Simulation summary

Formula & Symmetry & Case & Method & Result \\
\hline
O$_8$W$_2$Zr & P2$_1$3, no. 198 & point defect Rh$_{\mathrm{Zr}}$ & the study of a defect in HSE06 (with r2SCAN's lattice and size correction) & defect's donor level by HSE06, below the conduction-band bottom 4.28 eV; defect's acceptor level by HSE06, above the valence-band top 1.75 eV; defect's deepest level by HSE06, from the nearer band edge 1.75 eV \\
YHf2B6 & P6/mmm & (11-21) surface & r2SCAN meta-GGA & work function 3.78 eV \\
Ba$_{24}$O$_{36}$Sr$_{11}$Yb & Pmmm, no. 47 & no spin & r2SCAN0 & energy of formation -2.80 eV/atom \\
Li2PdBr4 & C2/m & - & r2SCAN+rVV10 & energy of formation -1.13 eV/atom \\